Computed values

LiMo2O4 [C2/c, monoclinic] by r²SCAN+U shifted to the HSE06 gap => refractive index in the long-wavelength limit 2.30, ion-clamped dielectric constant 5.29, refractive index at a wavelength of 589 nm 2.20, optical birefringence (λ → ∞) 0.140, birefringence Δn at 589 nm 0.496, photon energy at which the direct absorption coefficient reaches 1 μm⁻¹ 1.55 eV
C13H11BrN2O3S [P21] by r²SCAN+rVV10 shifted to the HSE06 gap => refractive index in the long-wavelength limit 1.93, ion-clamped dielectric constant 3.73, refractive index at a wavelength of 589 nm 2.07, optical birefringence (λ → ∞) 0.151, birefringence Δn at 589 nm 0.214, Abbe number Vd 5.9
C8H14CuN4O8 [P21/c, monoclinic] by r²SCAN+rVV10 shifted to the HSE06 gap => refractive index in the long-wavelength limit 1.62, ion-clamped dielectric constant 2.64, refractive index at a wavelength of 589 nm 1.64, optical birefringence (λ → ∞) 0.265, birefringence Δn at 589 nm 0.280, Abbe number Vd 49
Cs2MgZnF6 [R-3m, rhombohedral] by r²SCAN shifted to the HSE06 gap => refractive index in the long-wavelength limit 1.52, ion-clamped dielectric constant 2.31, refractive index at a wavelength of 589 nm 1.53, optical birefringence (λ → ∞) 0.002, birefringence Δn at 589 nm 0.002, Abbe number Vd 95
RbAgAl2Cl8 [P-3] by r²SCAN+rVV10 shifted to the HSE06 gap => refractive index in the long-wavelength limit 1.68, ion-clamped dielectric constant 2.84, refractive index at a wavelength of 589 nm 1.70, optical birefringence (λ → ∞) 0.001, birefringence Δn at 589 nm 0.001, Abbe number Vd 50
Sr6YRh(BO3)6 [R-3] by r²SCAN shifted to the HSE06 gap => refractive index in the long-wavelength limit 1.77, ion-clamped dielectric constant 3.13, refractive index at a wavelength of 589 nm 1.79, optical birefringence (λ → ∞) 0.019, birefringence Δn at 589 nm 0.021, Abbe number Vd 46
alluaudite-like NaCo3(HPO4)2(PO4) by r²SCAN+U shifted to the HSE06 gap => refractive index in the long-wavelength limit 1.69, ion-clamped dielectric constant 2.86, refractive index at a wavelength of 589 nm 1.71, optical birefringence (λ → ∞) 0.041, birefringence Δn at 589 nm 0.042, Abbe number Vd 61
CuNbO3 [R-3] by r²SCAN shifted to the HSE06 gap => refractive index in the long-wavelength limit 2.74, ion-clamped dielectric constant 7.49, refractive index at a wavelength of 589 nm 3.25, optical birefringence (λ → ∞) 0.227, birefringence Δn at 589 nm 0.281, photon energy at which the direct absorption coefficient reaches 1 μm⁻¹ 2.41 eV